Within r2SCAN, YCo$_{2}$Ga (Pmma) is found to have an electrons per atom (filled shells, Y 4d) of 2.2, a band centre from the Fermi level (filled shells, Y 4d) of -2.55 eV, an electrons per atom (filled shells, Co 3d) of 7.7, a band centre from the Fermi level (filled shells, Co 3d) of -2.82 eV, an electrons per atom (filled shells, Ga 4s) of 1.2 and a band centre from the Fermi level (filled shells, Ga 4s) of -6.87 eV.
Within r2SCAN+rVV10, PbSn3Cl8 (Pm-3m) is found to have a formation energy of -1.22 eV/atom.
Pt$_{2}$Ga (Pnma) was studied in r2SCAN, where its plasma frequency equals 4.09 eV, its rms Fermi velocity equals 5.03 ×10⁵ m/s, its resistivity times mean free path equals 16.3 ×10⁻¹⁶ Ω m², its lowest plasma frequency equals 3.02 eV, its highest plasma frequency equals 4.80 eV and its resistivity times mean free path along best axis equals 13.5 ×10⁻¹⁶ Ω m².
Fe$_{3}$Ni$_{4}$ (Immm) was studied in r2SCAN, where its reflectance (450 nm) equals 59 %, its reflectance (550 nm) equals 63 %, its reflectance (633 nm) equals 62 % and its reflectance (650 nm) equals 62 %.